First-principles data

Si(100)(2×1) with two H atoms per dimer (one on each Si), etch step (*Si)2(*SiH)SiBr + HF(g) → (*Si)2SiBrF + *SiH2 (HF breaking the Si-Si dimer bond), cell area 1.18 nm² by r2SCAN+rVV10 (remark: its k-points omit Γ, so the gap may be too wide) → highest occupied orbital energy of the initial slab on the absolute vacuum scale -5.45 eV, lowest unoccupied orbital energy of the initial slab on the absolute vacuum scale -3.78 eV
low-cristobalite SiO₂(101) carrying 4.9 single silanol (≡Si–OH) sites per nm², etch step (*O)3SiF + CH3F(g) → (*O)2SiF2 + *OCH3 (CH3F breaking the Si-O back bond), cell area 1.63 nm² by r2SCAN+rVV10 → highest occupied orbital energy of the initial slab on the absolute vacuum scale -8.21 eV, lowest unoccupied orbital energy of the initial slab on the absolute vacuum scale -1.53 eV, dipole change Δμ per cell along the outward surface normal (TS minus starting surface) 0.24 e Å